Simulation summary

r2SCAN ΔSCF predicts that Sc on Hf's site next to interstitial Li in monoclinic HfO2 in P21/c (charge 0, atom: Sc with 7 O at 2.07 to 2.37 Å and 1 Li at 2.36 Å, part of the defect) (remark: such values missed their lab check, which had only other elements) has a core-level Sc 2p binding-energy shift (relative to Sc on Hf's site at charge -1) of 0.14 eV, an initial-state part of the Sc 2p shift (relative to Sc on Hf's site at charge -1) of 0.16 eV and a final-state (screening) part of the Sc 2p shift (relative to Sc on Hf's site at charge -1) of -0.02 eV.